Calculated properties

formula; symmetry; system; theory; result
HfNI (hafnium nitride iodide); P4/nmm, No. 129; in the ThNI lattice; rVV10; minimum optical phonon frequency ω_min at the Γ point (imaginary modes negative) -66.30 1/cm
Ta5Cu; C2/m; -; HSE06; minimum optical phonon frequency ω_min at the Γ point (imaginary modes negative) 97.90 1/cm
ordered Mg0.5Zn0.5O; P4/mmm, No. 123; under 10 GPa; PBEsol; "minimum optical phonon frequency ω_min at the Γ point (imaginary modes negative) 191.8 1/cm; isotropic average of the lattice thermal conductivity tensor at 300 K 29.53 W/(m·K); lattice thermal conductivity perpendicular to the c axis at 300 K 29.90 W/(m·K); lattice thermal conductivity κL along c at 300 K 28.79 W/(m·K); κl,avg (300 K, no isotope scattering) 30.73 W/(m·K)"
CuAl; P6/mmm, No. 191; +2.4% strain applied along the [1-100] axis; r2SCAN; minimum optical phonon frequency ω_min at the Γ point (imaginary modes negative) 85.22 1/cm
BaCdIn3; I-4m2; +2% uniaxial strain along [100], other dimensions held; PBEsol; minimum optical phonon frequency ω_min at the Γ point (imaginary modes negative) 26.15 1/cm
Bi2SrO6; P-31m, No. 162; +3% biaxial strain parallel to (10-10); r2SCAN; minimum optical phonon frequency ω_min at the Γ point (imaginary modes negative) 86.24 1/cm
Sc2ZnSiO6; R3; -; r2SCAN+D3(BJ); "minimum optical phonon frequency ω_min at the Γ point (imaginary modes negative) 129.6 1/cm; mean high-frequency relative permittivity 4.100; n_avg (long-wavelength limit, mean over directions) 2.025; optical anisotropy Δn (ne − no) -0.055"
Sr2In2O5; I-42m; on the lattice of Ba2In2O5; r2SCAN+D4; "minimum optical phonon frequency ω_min at the Γ point (imaginary modes negative) 37.72 1/cm; mean high-frequency relative permittivity 3.961; n_avg (long-wavelength limit, mean over directions) 1.990; optical anisotropy Δn (ne − no) -0.021"
NiAs-type NbS; P63/mmc; -1% uniaxial strain along [1-100]; HSE06; minimum optical phonon frequency ω_min at the Γ point (imaginary modes negative) 150.3 1/cm
HgSr2P2; I4/mmm, No. 139; -; PBEsol; minimum optical phonon frequency ω_min at the Γ point (imaginary modes negative) 45.12 1/cm
MnPt5; Cmmm; -; PBEsol; minimum optical phonon frequency ω_min at the Γ point (imaginary modes negative) 98.61 1/cm
ordered Al0.6Ga0.2In0.2N; Imm2, No. 44; -; r2SCAN; "minimum optical phonon frequency ω_min at the Γ point (imaginary modes negative) 49.42 1/cm; mean high-frequency relative permittivity 5.884; n_avg (long-wavelength limit, mean over directions) 2.426"